1. claudetite (As2O3) in P21/c: r2SCAN+rVV10 shortest As–O bond length 1.78 angstrom
2. Cs3LaCl6 in C2/c: r2SCAN+rVV10 shortest La–Cl bond length 2.75 angstrom, shortest Cs–Cl bond length 3.36 angstrom
3. Na3TbEr2Te6 in C2/m: r2SCAN+rVV10 shortest Er–Te bond length 3.05 angstrom, shortest Tb–Te bond length 3.08 angstrom, shortest Na–Te bond length 3.19 angstrom
4. MgAgGa2 in P4/mmm: r2SCAN NN Ga–Ga separation 2.87 angstrom, shortest Mg–Ag bond length 2.87 angstrom